First-principles data

formula  space group  case  experimental value  theory  remark  calculated VBM–CBM gap [eV]
BaPtTe  I41md, tetragonal  -  -  HSE06 hybrid DFT  doubtful: the gap is so narrow that the bands may be crossed or inverted  0.13
AgGaSe2  C2  -  AgGaSe2 (I-42d): band gap 1.83 eV (direct)  r²SCAN0  -  1.89
Cs2TiBr6  Fm-3m, cubic  keeping the Cs2ZrBr6 lattice  unstrained Cs2TiBr6 (Fm-3m): band gap 1.8 eV (quasi-direct)  DFT (PBEsol)  -  1.57
ordered Sc0.75In0.25N  I4/mmm, tetragonal  -  -  mBJ  -  1.44
zinc-blende MgSe  F-43m  -1.2% biaxial strain in the (111) plane  unstrained MgSe (zinc blende, F-43m): band gap 4.05 eV (300 K)  DD-RSH-CAM  -  4.30
BeTe  F-43m  +0.5% biaxial strain in the (111) plane  unstrained BeTe (F-43m): band gap 2.8 eV  HSE06 hybrid DFT  -  2.69
Mo6Mn4CoPd  I4/mmm  -  -  DFT (PBEsol)  -  0.00
Ba2CoGa  R3m, rhombohedral  ε_[11-20] = +1%, uniaxial  -  HSE06 hybrid DFT  -  0.00
GaAlAsN  P3m1, trigonal  -  -  r2SCAN meta-GGA  -  0.00
Na2MgHgF6  R3, rhombohedral  uniaxial ε_[1-100] = +1%, ε_⊥ = 0  -  GW (G₀W₀@PBE)  -  6.02
Zr2PtSi2  P4/mbm  -  -  WC  -  0.00
ZrS3  P21/m, monoclinic  ε_[100] = +1.5%, uniaxial  unstrained ZrS3 (monoclinic, P21/m): optical gap 2.17 eV (single crystal, optical transmission)  TM  -  1.20